Computed values

[DFT (r2SCAN)] beta-Si3N4, Ge atom occupying a N lattice site (GeN), on the N site with 3 Si neighbours at a mean 1.73 Å, net spin 0 μB at charge +3 and 1 μB at charge +2, in a metastable form at charge +3 (remark: one charge is never the lowest (negative U); one charge would lose its carrier to a band; such values missed their lab check): Franck–Condon shift d_FC in charge state +2, from the geometry of charge state +3 = 1.70 eV
[r²SCAN+rVV10] wurtzite-structure ZnO containing 4.17 at.% sodium and 4.17 at.% scandium relative to total cations, stress-free, one quasi-random Zn44Na2Sc2O48 cell: ECN(O) = 3.9, mean bond length of oxygen atoms = 1.972 Å